hexagonal Na3P (space group P63/mmc) by AMSET without the carriers' screening of phonons (r2SCAN's bands fitted to HSE06's, with spin-orbit coupling) → p-type carrier mobility at 600 K computed with AMSET 2 cm2/V·s, peak thermoelectric power factor (PF) for holes calculated with AMSET at 600 K 8.7 μW/(cm K²), Seebeck coefficient calculated with AMSET at 600 K and a hole concentration of 10¹⁹ cm⁻³ 563 μV K⁻¹, peak p-type ZT at 600 K with an assumed lattice thermal conductivity 0.40, second-best-axis μp at 600 K computed with AMSET 3 cm2/V·s, polar optical phonon scattering rate of holes in the pure crystal at 600 K 401.2 per ps
α-quartz BeF2 by rev-vdW-DF2 → net spin moment 0.0 μ_B/atom
Y2MoO6 (space group P2/c) by r2SCAN meta-GGA → ΔEf -3.2 eV per atom
tetragonal Sr1 Te2 (space group I4/mcm) by r2SCAN meta-GGA → r2SCAN Boltzmann-transport lattice thermal conductivity κl along the best-conducting direction at 300 K 1.78 W/mK, κL(isotopically pure)/κL(natural) − 1 (r2SCAN, 300 K) 1.0 %
MnFe4Si3 (space group Amm2), transition: Curie by r2SCAN meta-GGA → energy of the spin-disordered state relative to the magnetically ordered state 110 meV per spin, local magnetic moment ratio m_disordered/m_ordered 98 %, P(spin-disordered) − P(spin-ordered) 1.3 GPa
tetragonal As1 O1 Y1 Zn1 (space group P4/nmm) by Boltzmann equation in r2SCAN+rVV10 → r2SCAN BTE coherent share of κ_lat at 300 K 2.81 %, r2SCAN Boltzmann-transport lattice thermal conductivity anisotropy (highest/lowest direction) at 300 K 2.05, lowest directional κL at 300 K (r2SCAN, phonon BTE) 3.44 W/mK, mean phonon Γ/ω at 300 K (r2SCAN BTE) 2.21 %, average κ_lat (r2SCAN+vdW, 300 K) 5.83 W/mK
rhombohedral F6 Ni1 V1 (space group R-3) by r2SCAN+U → K0 31 GPa
BaPo (space group Fm-3m) by HSE06 hybrid DFT → mean atomic volume 46 Å³/atom